DFT results

[revPBE] Hf2N2S [P63/mmc, No. 194]: average volume per atom = 14.6 Å3/atom
[GGA-PBEsol] B2 MgSc, ε_[110] = +1.6%, uniaxial: average volume per atom = 22.7 Å3/atom
[LDA] NbTi3Si2Ge2 [Pmmm, No. 47], ε_[001] = +1.5%, uniaxial: average volume per atom = 14.9 Å3/atom
[GGA-PBEsol] scandium strontium vanadium oxide (ScSr2VO6) [P4/mmm, No. 123]: average volume per atom = 12.2 Å3/atom